Simulation summary

Q: What does transition-state theory on r2SCAN+rVV10 give for H2 adsorbed on a full inhibitor layer of butyltrihydroxysilane (bound by Si(nBu)(OH)3 → SiC4H11O3* + H*; 2.8 per nm²) on methyl-terminated amorphous SiO2 with residual OH (2.8 Si-CH3 and 1.4 OH per nm²), a model of SiOCH (cell footprint 1.45 nm²) (remark: this method missed its lab check on layers' densities and losses; one patch of a glass that a learned potential made; the slab may have a lower form)?
A: The activation energy for molecular desorption from the Arrhenius equation at 250 °C is 0.01 eV, the log10 A (s⁻¹), molecular desorption, 250 °C is 12.4, the lg(k_des/s⁻¹), molecular desorption, T = 150 °C is 12.3, the lg(k_des/s⁻¹), molecular desorption, T = 250 °C is 12.3, the lg(k_des/s⁻¹), molecular desorption, T = 350 °C is 12.3 and the lg(k_des/s⁻¹), molecular desorption, T = 450 °C is 12.3.

Q: What does transition-state theory on r2SCAN+rVV10 give for tris(acetylacetonato)ruthenium adsorbed on a full inhibitor layer of aniline (bound by aniline → C6H6N* + ½ H2; 1.9 per nm²) on bare Ru(0001) (1.57 nm² cell) (remark: not checked against measurements; it binds more strongly between the inhibitors; rates may be too high at low temperature; with estimated vibrations)?
A: The activation energy for molecular desorption from the Arrhenius equation at 250 °C is 0.95 eV, the log10 A (s⁻¹), molecular desorption, 250 °C is 19.6, the lg(k_des/s⁻¹), molecular desorption, T = 150 °C is 8.3, the lg(k_des/s⁻¹), molecular desorption, T = 250 °C is 10.5 and the lg(k_des/s⁻¹), molecular desorption, T = 350 °C is 11.9.

Q: What does transition-state theory on optB88-vdW//r2SCAN+rVV10 give for HfCl4 adsorbed on a full inhibitor layer of p-toluidine (bound by toluidine → C7H8N* + ½ H2; 4.0 per nm²), less one molecule per cell, on bare Cu(111) (1.48 nm² cell) (remark: not checked against measurements; it binds more strongly between the inhibitors; with estimated vibrations)?
A: The activation energy for molecular desorption from the Arrhenius equation at 250 °C is 0.53 eV, the lg(k_des/s⁻¹), molecular desorption, T = 150 °C is 10.1, the lg(k_des/s⁻¹), molecular desorption, T = 250 °C is 11.4 and the lg(k_des/s⁻¹), molecular desorption, T = 350 °C is 12.2.

Task: estimate the transition-state theory on rev-vdW-DF2//r2SCAN+rVV10 result for 1-octanethiol adsorbed on amorphous HfO2 with 6.7 OH per nm² (2.39 nm² cell) (remark: not checked against measurements; one patch of a glass that a learned potential made).
Answer: activation energy for molecular desorption from the Arrhenius equation at 250 °C 1.17 eV, lg(k_des/s⁻¹), molecular desorption, T = 150 °C 5.6, lg(k_des/s⁻¹), molecular desorption, T = 250 °C 8.3, lg(k_des/s⁻¹), molecular desorption, T = 350 °C 10.1 and lg(k_des/s⁻¹), molecular desorption, T = 450 °C 11.4

Q: What does transition-state theory on HSE06-D3(BJ)//r2SCAN+rVV10 give for tetrakis(dimethylamido)hafnium adsorbed on a full inhibitor layer of phenol (bound by phenol → C6H5O* + H*; 1.7 per nm²) on NH2/NH-terminated amorphous Si3N4 (4.3 NH2/nm², 4.3 NH/nm²) (cell footprint 1.16 nm²) (remark: not checked against measurements; one patch of a glass that a learned potential made; the slab has a lower form; with estimated vibrations)?
A: The activation energy for molecular desorption from the Arrhenius equation at 250 °C is 1.13 eV, the lg(k_des/s⁻¹), molecular desorption, T = 150 °C is 5.6, the lg(k_des/s⁻¹), molecular desorption, T = 250 °C is 8.2 and the lg(k_des/s⁻¹), molecular desorption, T = 350 °C is 9.9.

Q: What does transition-state theory on optB88-vdW//r2SCAN+rVV10 give for HfCl4 adsorbed on a full inhibitor layer of (dimethylamino)trimethylsilane (bound by SiMe3(NMe2) → SiC3H9* + C2H6N*; 1.1 per nm²) on Mo(110), with half a layer of O in threefold hollows (2×1) (1.82 nm² cell) (remark: not checked against measurements; with estimated vibrations)?
A: The activation energy for molecular desorption from the Arrhenius equation at 250 °C is 1.17 eV, the lg(k_des/s⁻¹), molecular desorption, T = 150 °C is 3.4, the lg(k_des/s⁻¹), molecular desorption, T = 250 °C is 6.1 and the lg(k_des/s⁻¹), molecular desorption, T = 350 °C is 7.9.

Task: estimate the transition-state theory on r2SCAN+rVV10 result for H2O adsorbed on a full inhibitor layer of octylphosphonic acid (bound by OctPO3H2 → PC8H18O3* + ½ H2; 5.4 per nm²) on bare W(110) slab (cell footprint 1.48 nm²) (remark: this method missed its lab check on layers' densities and losses).
Answer: activation energy for molecular desorption from the Arrhenius equation at 250 °C 0.55 eV, log10 A (s⁻¹), molecular desorption, 250 °C 17.7, lg(k_des/s⁻¹), molecular desorption, T = 150 °C 11.1 and lg(k_des/s⁻¹), molecular desorption, T = 250 °C 12.4

Task: estimate the transition-state theory on r2SCAN+rVV10 result for bis(ethylcyclopentadienyl)ruthenium adsorbed on a full inhibitor layer of (dimethylamino)trimethylsilane (bound by SiMe3(NMe2) → SiC4H12N* + CH3*; 1.1 per nm²) on uncovered WC(0001) terminated by W (cell footprint 0.88 nm²) (remark: not checked against measurements; crowded by its periodic images; with estimated vibrations).
Answer: activation energy for molecular desorption from the Arrhenius equation at 250 °C 0.86 eV, log10 A (s⁻¹), molecular desorption, 250 °C 18.2, lg(k_des/s⁻¹), molecular desorption, T = 150 °C 8.0, lg(k_des/s⁻¹), molecular desorption, T = 250 °C 9.9 and lg(k_des/s⁻¹), molecular desorption, T = 350 °C 11.3

Q: What does transition-state theory on rev-vdW-DF2//r2SCAN+rVV10 give for MoCl5 adsorbed on a full inhibitor layer of 1,3-diisopropylimidazol-2-ylidene (bound by IiPr → C9H15N2* + ½ H2; 1.7 per nm²) on bare TiN(100) slab (cell footprint 1.78 nm²) (remark: not checked against measurements; its electronic state is in doubt; with estimated vibrations)?
A: The activation energy for molecular desorption from the Arrhenius equation at 400 °C is 3.17 eV, the lg(k_des/s⁻¹), molecular desorption, T = 250 °C is -11.9, the lg(k_des/s⁻¹), molecular desorption, T = 400 °C is -5.0 and the lg(k_des/s⁻¹), molecular desorption, T = 550 °C is -0.7.

Task: estimate the transition-state theory on HSE06-D3(BJ)//r2SCAN+rVV10 result for MoO2Cl2 adsorbed on a full inhibitor layer of bis(dimethylamino)dimethylsilane (bound by SiMe2(NMe2)2 + H* → SiC4H12N* + C2H7N; 2.0 per nm²), less one molecule per cell, on amorphous MoO3 with 4.1 OH/nm² (model of the native oxide on Mo) (cell footprint 1.46 nm²) (remark: not checked against measurements; one patch of a glass that a learned potential made; with estimated vibrations).
Answer: activation energy for molecular desorption from the Arrhenius equation at 400 °C 0.69 eV, lg(k_des/s⁻¹), molecular desorption, T = 250 °C 9.8, lg(k_des/s⁻¹), molecular desorption, T = 400 °C 11.3 and lg(k_des/s⁻¹), molecular desorption, T = 550 °C 12.2

Q: What does transition-state theory on optB88-vdW//r2SCAN+rVV10 give for H2 adsorbed on hydroxylated monoclinic ZrO2(-111), with 4.5 bridging OH per nm², carrying the product of Mo(C6H6)2 → Mo(C6H6)* + C6H6 (1.33 nm² cell) (remark: not checked against measurements; the precursor's own reaction is doubtful)?
A: The activation energy for molecular desorption from the Arrhenius equation at 250 °C is 0.03 eV, the lg(k_des/s⁻¹), molecular desorption, T = 150 °C is 12.7, the lg(k_des/s⁻¹), molecular desorption, T = 250 °C is 12.8, the lg(k_des/s⁻¹), molecular desorption, T = 350 °C is 12.9 and the lg(k_des/s⁻¹), molecular desorption, T = 450 °C is 12.9.

Q: What does transition-state theory on rev-vdW-DF2//r2SCAN+rVV10 give for HfCl4 adsorbed on a full inhibitor layer of butanethiol (bound by BuSH + OH* → C4H9S* + H2O; 3.8 per nm²), less one molecule per cell, on OH-terminated disordered RuO2 layer on Ru(0001) at 3.8 OH/nm², modelling native ruthenium oxide (cell footprint 1.57 nm²) (remark: not checked against measurements; its electronic state is in doubt; one patch of a glass that a learned potential made; the reference layer relaxed to a lower form; with estimated vibrations)?
A: The activation energy for molecular desorption from the Arrhenius equation at 250 °C is 1.32 eV, the lg(k_des/s⁻¹), molecular desorption, T = 150 °C is 3.0, the lg(k_des/s⁻¹), molecular desorption, T = 250 °C is 6.0 and the lg(k_des/s⁻¹), molecular desorption, T = 350 °C is 8.0.

Q: What does transition-state theory on rev-vdW-DF2//r2SCAN+rVV10 give for MoO2Cl2 adsorbed on a full inhibitor layer of acetylacetone (enol) (bound by Hacac + OH* → C5H7O2* + H2O; 2.8 per nm²) on wurtzite CoO(0001) with 5.7 bridging OH per nm² (a model of native cobalt oxide) (cell footprint 1.40 nm²) (remark: not checked against measurements; this method nearly closes the oxide's gap; with estimated vibrations)?
A: The activation energy for molecular desorption from the Arrhenius equation at 400 °C is 2.23 eV, the lg(k_des/s⁻¹), molecular desorption, T = 250 °C is -3.7, the lg(k_des/s⁻¹), molecular desorption, T = 400 °C is 1.1 and the lg(k_des/s⁻¹), molecular desorption, T = 550 °C is 4.1.

Q: What does transition-state theory on HSE06-D3(BJ)//r2SCAN+rVV10 give for MoO2Cl2 adsorbed on a full inhibitor layer of pinacolborane (bound by HBpin + H* → BC6H12O2* + H2; 2.7 per nm²) on OH-terminated amorphous Al2O3 (7.2 OH nm⁻²) (cell footprint 1.11 nm²) (remark: not checked against measurements; one patch of a glass that a learned potential made; the slab has a lower form; with estimated vibrations)?
A: The activation energy for molecular desorption from the Arrhenius equation at 400 °C is 0.57 eV, the lg(k_des/s⁻¹), molecular desorption, T = 250 °C is 10.9, the lg(k_des/s⁻¹), molecular desorption, T = 400 °C is 12.2 and the lg(k_des/s⁻¹), molecular desorption, T = 550 °C is 12.9.

Task: estimate the transition-state theory on HSE06-D3(BJ)//r2SCAN+rVV10 result for H2 adsorbed on amorphous WO3 with 4.1 OH per nm² (a model of tungsten's native oxide), carrying the product of O-H* + Ru(dmbd)(CO)3 → O-Ru(CO)3(dmbd·H)* (1.46 nm² cell) (remark: not checked against measurements; one patch of a glass that a learned potential made).
Answer: activation energy for molecular desorption from the Arrhenius equation at 250 °C 0.06 eV, lg(k_des/s⁻¹), molecular desorption, T = 150 °C 12.4, lg(k_des/s⁻¹), molecular desorption, T = 250 °C 12.5, lg(k_des/s⁻¹), molecular desorption, T = 350 °C 12.6 and lg(k_des/s⁻¹), molecular desorption, T = 450 °C 12.7

Q: What does transition-state theory on optB88-vdW//r2SCAN+rVV10 give for H2 adsorbed on AlN(0001), with NH2 on three in four of the top Al atoms and NH3 on the rest, carrying the product of Ru(chd)(CO)3 → Ru(chd)(CO)2* + CO (cell footprint 1.00 nm²) (remark: not checked against measurements; the polar slab has an unscreened field)?
A: The activation energy for molecular desorption from the Arrhenius equation at 250 °C is 0.25 eV, the lg(k_des/s⁻¹), molecular desorption, T = 150 °C is 12.5 and the lg(k_des/s⁻¹), molecular desorption, T = 250 °C is 13.0.